Calculated properties

Compound; Space group; Theory; CBM deformation potential E_def [eV]
LiSiS2; P2/m, #10; strained cells' levels (r2SCAN, without spin-orbit coupling); 6.3
Ag2MgSiTe4; I-4; strained cells' levels (r2SCAN, without spin-orbit coupling); 3.3
wurtz-stannite Li2CdSnS4; -; strained cells' levels (r2SCAN, without spin-orbit coupling); 1.9
chalcopyrite copper thiogallate; -; strained cells' levels (r2SCAN, without spin-orbit coupling); 7.2